## Zr6SiBr12 (space group R-3)
r²SCAN+rVV10 results
K0: 32 GPa

## FeTiN2 (space group P4/nmm)
r²SCAN results
ρ_calc: 5.78 g/cm3
decomposition energy ΔEd (compound minus competing phases): 75 meV per atom
energy of cohesion: 5.72 eV atom⁻¹
DOS at the Fermi level: 0.25 per eV per atom